Computed values

At the r2SCAN level, monoclinic Au4ZnAl [C2/c, No. 15] shows a (ρλ)_max (worst transport axis) of 16.1 ×10⁻¹⁶ Ω m².
At the HSE06 level, TlPaCl6 [C2/m] shows a calculated bandgap of 3.9 eV.
At the r2SCAN level, monoclinic KHoBeF6 [P21/m, No. 11] shows a b-axis hole mass m_h,b of 6.4 m0, a hole effective mass at 33° from the a axis of 7.5 m0 and a m_h at 33° to the (001) plane normal of 20 m0.
At the r2SCAN level, tetragonal Ni9Al2As [P4/mmm, No. 123] shows an elastic shear modulus of 102 GPa, a Young's modulus of 262 GPa, a negative ratio of transverse to axial strain of 0.29, a theoretical density of 8.26 g/cm^3, a bulk modulus of 203 GPa and a universal elastic anisotropy (A_U) of 0.41.
According to r2SCAN, stannite Cu2CdSnS4 [I-42m] has a bulk modulus B_0 of 72 GPa.
According to HSE06, Na2AgRuF8 [Cmmm] has a calculated bandgap of 1.4 eV.
According to r2SCAN+rVV10, orthorhombic Rb4OICl [Cmcm, No. 63] has a Cl 3p orbital occupancy per atom of 5.8 and a chlorine 3p band centre (filled states only, valence band top at zero) of -4.16 eV.
At the r2SCAN+rVV10 level, InMo3Te3 [P63/m] shows a luminous transmittance T_lum for a 10 nm thin film of 19 %, a hyperbolic window width of 0.21 eV and an avg. Im ε_inter for λ from 800 to 2500 nm of 3.1.